First-principles data

Within RPBE, iridium (Fm$\bar{3}$m, cubic) (under a constant hydrostatic pressure of 8 GPa, in shear on (111) along [11-2], other stresses relaxed, stress and strain counted from the hydrostatic state) (remark: past the first instability in r2SCAN) is found to have a shear stress (true) at 12.2% applied shear strain of 18.6 GPa, a shear stress (true) at 14% applied shear strain of 19.3 GPa, a shear stress (true) at 15.2% applied shear strain of 19.4 GPa, a shear stress (true) at 17.5% applied shear strain of 18.9 GPa and a shear stress (true) at 21% applied shear strain of 15.1 GPa.
Within RPBE, tantalum metal (Im$\bar{3}$m, cubic) (under a constant hydrostatic pressure of 4 GPa, in shear on (112) along [-1-11], other stresses relaxed, stress and strain counted from the hydrostatic state) (remark: past the first instability in r2SCAN) is found to have a shear stress (true) at 17.5% applied shear strain of 6.37 GPa, a shear stress (true) at 19.3% applied shear strain of 6.42 GPa, a shear stress (true) at 21% applied shear strain of 6.38 GPa, a shear stress (true) at 22.8% applied shear strain of 6.17 GPa and a shear stress (true) at 24.5% applied shear strain of 5.70 GPa.
An ordered alloy formed by replacing 1 out of every 8 Al atoms with Si in aluminium nitride (P6$_{3}$mc, hexagonal) (wurtzite structure, neutral Al7SiN8 cell of symmetry P3m1, in shear on (10-10) along [-12-10], other stresses relaxed) was studied in RPBE, where its shear stress (true) at 1.4% applied shear strain equals 1.47 GPa, its shear stress (true) at 3.5% applied shear strain equals 3.63 GPa, its shear stress (true) at 7% applied shear strain equals 6.96 GPa, its shear stress (true) at 10.5% applied shear strain equals 9.82 GPa, its shear stress (true) at 14% applied shear strain equals 12.3 GPa and its shear stress (true) at 17.5% applied shear strain equals 14.4 GPa.
titanium disilicide (Fddd, orthorhombic) (C54 structure, axes b < a < c, in shear on (001) along [010], other stresses relaxed) was studied in RPBE (remark: past the first instability in r2SCAN), where its shear stress (true) at 24.5% applied shear strain equals 19.8 GPa and its shear stress (true) at 28% applied shear strain equals 19.1 GPa.
Within DFT (r2SCAN), zirconium boride (P6/mmm, hexagonal) (AlB2-type structure, in shear on (10-10) along [-12-10], other stresses relaxed) is found to have a shear stress (true) at 19.2% applied shear strain of 35.6 GPa and a shear stress (true) at 21% applied shear strain of 33.2 GPa.
Within DFT (r2SCAN), carborundum (F$\bar{4}$3m, cubic) (in shear on (111) along [11-2], other stresses relaxed) is found to have a shear stress (true) at 1.4% applied shear strain of 2.27 GPa, a shear stress (true) at 3.5% applied shear strain of 5.49 GPa, a shear stress (true) at 7% applied shear strain of 10.3 GPa, a shear stress (true) at 10.5% applied shear strain of 14.5 GPa, a shear stress (true) at 14% applied shear strain of 18.1 GPa and a shear stress (true) at 17.5% applied shear strain of 21.1 GPa.
Within DFT (PBEsol), strontium titanium oxide (Pm$\bar{3}$m, cubic) (cubic perovskite structure, in shear on (001) along [100], other stresses relaxed) (remark: in r2SCAN the structure is unstable, or nearly so, even before it's strained) is found to have a shear stress (true) at 1.4% applied shear strain of 1.60 GPa, a shear stress (true) at 3.5% applied shear strain of 4.01 GPa, a shear stress (true) at 7% applied shear strain of 8.07 GPa, a shear stress (true) at 10.5% applied shear strain of 12.2 GPa, a shear stress (true) at 14% applied shear strain of 16.4 GPa and a shear stress (true) at 17.5% applied shear strain of 20.5 GPa.
WSi2 (I4/mmm) (C11b structure, in shear on (001) along [100], other stresses relaxed) was studied in DFT (r2SCAN) (remark: past the first instability in r2SCAN), where its shear stress (true) at 24.5% applied shear strain equals 41.0 GPa, its shear stress (true) at 26.2% applied shear strain equals 40.1 GPa and its shear stress (true) at 28% applied shear strain equals 36.1 GPa.
magnesia (Fm$\bar{3}$m, cubic) (in shear on (111) along [11-2], other stresses relaxed) was studied in DFT (PBEsol) (remark: past the first instability in r2SCAN), where its shear stress (true) at 21% applied shear strain equals 21.7 GPa, its shear stress (true) at 24.5% applied shear strain equals 23.9 GPa, its shear stress (true) at 28% applied shear strain equals 25.6 GPa, its shear stress (true) at 31.5% applied shear strain equals 26.9 GPa, its shear stress (true) at 35% applied shear strain equals 27.6 GPa and its shear stress (true) at 38.5% applied shear strain equals 27.8 GPa.
Within DFT (r2SCAN), an ordered alloy formed by replacing 1 out of every 32 Si atoms with As in elemental silicon (Fd$\bar{3}$m, cubic) (neutral Si31As cell of symmetry I-43m, in shear on (111) along [11-2], other stresses relaxed) is found to have a shear stress (true) at 21% applied shear strain of 7.60 GPa, a shear stress (true) at 24.5% applied shear strain of 8.28 GPa, a shear stress (true) at 28% applied shear strain of 8.75 GPa, a shear stress (true) at 31.5% applied shear strain of 8.82 GPa, a shear stress (true) at 35% applied shear strain of 8.98 GPa and a shear stress (true) at 38.5% applied shear strain of 9.06 GPa.
Within DFT (r2SCAN), ruthenium monoaluminide (Pm$\bar{3}$m, cubic) (under a constant hydrostatic pressure of 8 GPa, in shear on (110) along [001], other stresses relaxed, stress and strain counted from the hydrostatic state) (remark: run without spin, though a magnetic state lies lower at the highest stress; past the first instability in r2SCAN) is found to have a shear stress (true) at 21% applied shear strain of 21.2 GPa, a shear stress (true) at 24.5% applied shear strain of 21.3 GPa, a shear stress (true) at 28% applied shear strain of 20.9 GPa and a shear stress (true) at 31.5% applied shear strain of 20.6 GPa.
BN (F-43m) (in shear on (111) along [11-2], other stresses relaxed) was studied in DFT (r2SCAN), where its shear stress (true) at 1.4% applied shear strain equals 4.97 GPa, its shear stress (true) at 3.5% applied shear strain equals 12.1 GPa, its shear stress (true) at 7% applied shear strain equals 23.1 GPa, its shear stress (true) at 10.5% applied shear strain equals 32.9 GPa, its shear stress (true) at 14% applied shear strain equals 41.4 GPa and its shear stress (true) at 17.5% applied shear strain equals 48.8 GPa.
Within DFT (r2SCAN), titanium mononitride (Fm$\bar{3}$m, cubic) (in shear on (001) along [100], other stresses relaxed) is found to have a shear stress (true) at 21% applied shear strain of 34.3 GPa, a shear stress (true) at 24.5% applied shear strain of 37.5 GPa, a shear stress (true) at 28% applied shear strain of 39.0 GPa, a shear stress (true) at 31.5% applied shear strain of 38.2 GPa and a shear stress (true) at 35% applied shear strain of 34.5 GPa.
scandium trialuminide (Pm$\bar{3}$m, cubic) (L12 structure, in shear on (111) along [1-10], other stresses relaxed) was studied in RPBE, where its shear stress (true) at 20% applied shear strain equals 6.82 GPa, its shear stress (true) at 21% applied shear strain equals 6.82 GPa, its shear stress (true) at 22.8% applied shear strain equals 6.58 GPa and its shear stress (true) at 24.5% applied shear strain equals 5.69 GPa.
ZnO (P63mc) (wurtzite structure, in shear on (11-22) along [11-2-3], other stresses relaxed) was studied in DFT (r2SCAN), where its shear stress (true) at 17.5% applied shear strain equals 5.58 GPa, its shear stress (true) at 18.4% applied shear strain equals 5.36 GPa, its shear stress (true) at 19.2% applied shear strain equals 4.67 GPa and its shear stress (true) at 21% applied shear strain equals 0.91 GPa.
Within DFT (r2SCAN), molybdenum (Im$\bar{3}$m, cubic) (under a constant hydrostatic pressure of 8 GPa, in shear on (112) along [-1-11], other stresses relaxed, stress and strain counted from the hydrostatic state) is found to have a shear stress (true) at 19.2% applied shear strain of 17.6 GPa and a shear stress (true) at 21% applied shear strain of 16.8 GPa.
indium(III) phosphide (F$\bar{4}$3m, cubic) (under a constant hydrostatic pressure of 8 GPa, in shear on (111) along [11-2], other stresses relaxed, stress and strain counted from the hydrostatic state) was studied in DFT (r2SCAN), where its shear stress (true) at 1.4% applied shear strain equals 0.35 GPa, its shear stress (true) at 3.5% applied shear strain equals 0.80 GPa, its shear stress (true) at 7% applied shear strain equals 1.46 GPa, its shear stress (true) at 10.5% applied shear strain equals 1.99 GPa, its shear stress (true) at 14% applied shear strain equals 2.40 GPa and its shear stress (true) at 17.5% applied shear strain equals 2.71 GPa.
Within DFT (PBEsol), C (Fd-3m) (in shear on (001) along [110], other stresses relaxed) is found to have a shear stress (true) at 1.4% applied shear strain of 8.05 GPa, a shear stress (true) at 3.5% applied shear strain of 20.0 GPa, a shear stress (true) at 7% applied shear strain of 39.4 GPa, a shear stress (true) at 10.5% applied shear strain of 57.7 GPa, a shear stress (true) at 14% applied shear strain of 74.0 GPa and a shear stress (true) at 17.5% applied shear strain of 87.7 GPa.
Within DFT (PBEsol), BaTiO3 (P4mm) (tetragonal perovskite structure, in shear on (010) along [100], other stresses relaxed) (remark: in r2SCAN the structure is unstable, or nearly so, even before it's strained) is found to have a shear stress (true) at 21% applied shear strain of 24.8 GPa, a shear stress (true) at 24.5% applied shear strain of 26.7 GPa, a shear stress (true) at 25.4% applied shear strain of 26.5 GPa, a shear stress (true) at 25.8% applied shear strain of 17.8 GPa, a shear stress (true) at 26.2% applied shear strain of 17.8 GPa and a shear stress (true) at 28% applied shear strain of 17.4 GPa.
Rh (Fm-3m) (in shear on (001) along [100], other stresses relaxed) was studied in RPBE, where its shear stress (true) at 15.8% applied shear strain equals 16.7 GPa and its shear stress (true) at 17.5% applied shear strain equals 15.6 GPa.
Within DFT (r2SCAN), aluminium (Fm$\bar{3}$m, cubic) (under a constant hydrostatic pressure of 4 GPa, in shear on (111) along [11-2], other stresses relaxed, stress and strain counted from the hydrostatic state) (remark: past the first instability in r2SCAN) is found to have a shear stress (true) at 17.5% applied shear strain of 4.70 GPa, a shear stress (true) at 21% applied shear strain of 4.64 GPa and a shear stress (true) at 24.5% applied shear strain of 4.09 GPa.
Within DFT (r2SCAN), calcium difluoride (Fm$\bar{3}$m, cubic) (fluorite-type structure, in shear on (001) along [110], other stresses relaxed) is found to have a shear stress (true) at 1.4% applied shear strain of 0.49 GPa, a shear stress (true) at 3.5% applied shear strain of 1.22 GPa, a shear stress (true) at 7% applied shear strain of 2.41 GPa, a shear stress (true) at 10.5% applied shear strain of 3.51 GPa, a shear stress (true) at 14% applied shear strain of 4.52 GPa and a shear stress (true) at 17.5% applied shear strain of 5.34 GPa.
An ordered alloy formed by replacing 1 out of every 6 Ga atoms with Al in gallium(III) nitride (P6$_{3}$mc, hexagonal) (wurtzite structure, neutral Ga5AlN6 cell of symmetry P31m, in shear on (10-10) along [-12-10], other stresses relaxed) was studied in DFT (r2SCAN), where its shear stress (true) at 21% applied shear strain equals 19.3 GPa, its shear stress (true) at 24.5% applied shear strain equals 20.6 GPa, its shear stress (true) at 28% applied shear strain equals 20.9 GPa and its shear stress (true) at 31.5% applied shear strain equals 20.0 GPa.
Within DFT (r2SCAN), Si3N4 (P63/m) (β-Si3N4-type structure, in shear on (01-10) along [2-1-10], other stresses relaxed) is found to have a shear stress (true) at 1.4% applied shear strain of 1.71 GPa, a shear stress (true) at 3.5% applied shear strain of 4.29 GPa, a shear stress (true) at 7% applied shear strain of 8.62 GPa, a shear stress (true) at 10.5% applied shear strain of 12.9 GPa, a shear stress (true) at 14% applied shear strain of 17.0 GPa and a shear stress (true) at 17.5% applied shear strain of 20.5 GPa.